DFT results

reaction Al(C2H5)(Cp)* → Al(C2H5)* + (Cp)* on Al-terminated Al3Ta(110) by RPBE//rev-vdW-DF2 (remark: this method puts whole depositions too far uphill) => energy of reaction with all species adsorbed separately -0.12 eV